- CaF2-type CoSi2: PW91 DOS within ~0.4 eV of E_F 0.353 states/eV per atom
- rhombohedral TiMoC2 (R-3m), (10-10) surface, 3.5 Å slab: PW91 DOS within ~0.2 eV of E_F 0.625 states/eV per atom
- MoCoSi (F-43m), (110) surface, 7.8 Å film: DFT (PBEsol) maximum site-projected spin moment 0.000 μB
- TiSiC2 (P3m1), neutral C vacancy (next to 1 Si and 3 Ti), 36-atom cell, from the pure elements: DFT (PBE) (remark: doubtful: it includes the strain energy of another functional's geometry) energy of formation 0.97 eV